At the r²SCAN level, the (001) surface of Sc4SiSe3 in I4/mmm shows a surface formation energy of 0.7 J/m^2.

According to r²SCAN, Be2Pb2SbP3 in C2, monoclinic has an atomic volume of 23 Å³/atom.

At the r²SCAN level, Ti3O2(10-11) surface in R-3c, rhombohedral shows a surface formation energy of 1.9 J/m^2.

At the r²SCAN+rVV10 level, a neutral vacant Mo site in MoTeSe in Pnma, orthorhombic shows a net moment change per monovacancy (ΔM_vac) of 0.00 μB.

At the HSE level, SmCuW2O8 in P-1, triclinic (remark: 4f levels left out) shows a calculated direct band gap of 2.62 eV and a calculated SOC-corrected band gap of 2.54 eV.

At the r²SCAN+rVV10 level, CsCd4As3 in P4/mmm, tetragonal shows a formation energy of -0.4 eV per atom.

According to derived from HSE06, and from the study of a defect (r²SCAN, against HSE06's band edges, with one trapped carrier's self-interaction removed), Si replacing vanadium in β-Zn2V2O7 has a ΔE between dopant acceptor level EA and nearest band edge of 0.73 eV.

At the r²SCAN level, BaMg4Si2 in P42/mnm, tetragonal shows a net magnetic moment μ of 0.0 μ_B/atom.

At the r²SCAN level, NiRhGa in C2/m, monoclinic shows a theoretical density of 10.10 g/cc, an energy above the convex hull of competing phases of 61 meV atom⁻¹, an atomisation energy per atom of 4.72 eV per atom and an electronic density of states at the Fermi level N(EF) of 0.50 per eV per atom.

At the r²SCAN+U level, a neutral O vacancy in Ca2TiWO6 in P21/c (O-rich) shows an E_form of 5.8 eV.

At the HSE level, CsTaS3 in P63mc, hexagonal shows a calculated bandgap of 1.2 eV.

According to r²SCAN, Fe7Ni2(01-11) surface in P-3m1, trigonal has an E_vac − EF of 3.8 eV.

According to r²SCAN, Zr2AlSi2 in Immm, orthorhombic has a surface energy γ of the lowest-energy face in its most stable termination of 1.47 J/m^2 and a work function Φ for the most stable facet and termination of 4.37 eV.

At the r²SCAN level, Na2Zn3(011) surface in Immm, orthorhombic shows a surface formation energy of 0.6 J/m^2.

According to r²SCAN+rVV10, HfTa2Te6(0001) surface in P-31m, trigonal has an E_vac − EF of 4.6 eV.

According to the study of doping limits (r²SCAN, against HSE06's band edges), Hg2CdSeS2 in Cmc21, orthorhombic has an n-type doping limit below the CBM of -0.76 eV, a p-type pinning level E_pin − E_VBM of 0.16 eV and a doping limit (lesser of n-type and p-type) of -0.76 eV.